According to PET-MAD-S 1.6 (machine-learned potential), CrB-type NbB ((001) plane strained biaxially by +0.75%) has a strain energy of 2.182 meV per atom and an average in-plane normal stress (+ tensile, − compressive) of 4.044 GPa. At the PBEsol level, Ge₄Sn₄S₂Te₅Se (space group P2/m, No. 10) (+3% (001) biaxial strain, out-of-plane dimension fixed) shows a strain energy of 16.16 meV per atom and an average in-plane normal stress (+ tensile, − compressive) of 3.252 GPa. According to r2SCAN+D3(BJ), Hf5Se9Te (space group P3m1) (+2% biaxial strain in the (0001) plane, other dimensions held) has a strain energy of 8.614 meV per atom and an average in-plane normal stress (+ tensile, − compressive) of 2.657 GPa. At the CHGNet 0.3.0 (machine-learned potential) level, CrPd₆In (space group P4/mmm, No. 123) (under uniaxial strain of +1.5% in the [100] direction, other dimensions fixed) shows a strain energy of 1.592 meV per atom and a uniaxial stress (tension positive) of 2.092 GPa. According to PET-OMAD-S (machine-learned potential), corundum-type In₂S₃ (+1% axial strain in the [112̄0] direction) has a strain energy of 0.526 meV per atom and a uniaxial stress (tension positive) of 0.774 GPa. At the PBEsol level, K₂HgSiTe₄ (space group I4̄2m, No. 121) (+1.5% axial strain in the [001] direction) shows a strain energy of 1.015 meV per atom and a uniaxial stress (tension positive) of 0.695 GPa. According to rVV10, Sn₄Ta₄TeSe₃ (space group I4mm, No. 107) ((001) plane strained biaxially by +2%) (remark: doubtful) has a strain energy of 8.690 meV per atom. At the GFN1-xTB (tight binding) level, SnSi2 (space group Pmna) (+3% uniaxial strain along [010]) shows a strain energy of 5.182 meV per atom and a uniaxial stress (tension positive) of 1.838 GPa. According to PBEsol, MgSc2Fe (space group P4/mmm) (-2% biaxial strain in the (001) plane) has a strain energy of 6.520 meV per atom and an average in-plane normal stress (+ tensile, − compressive) of -2.367 GPa. According to PET-OMAD-S (machine-learned potential), delafossite YCuO₂ (space group R3̄m, No. 166) ((101̄0) plane strained biaxially by -2.4%) has a strain energy of 14.85 meV per atom and an average in-plane normal stress (+ tensile, − compressive) of -6.615 GPa. At the r2SCAN+D3(BJ) level, PtSSe (space group P3m1, No. 156) (+1% axial strain in the [112̄0] direction) shows a strain energy of 0.886 meV per atom and a uniaxial stress (tension positive) of 1.435 GPa. According to PBEsol, K₂NaTa₃O₉ (space group P3̄m1, No. 164) (-2.4% (0001) biaxial strain, out-of-plane dimension fixed) has a strain energy of 23.79 meV per atom and an average in-plane normal stress (+ tensile, − compressive) of -12.69 GPa.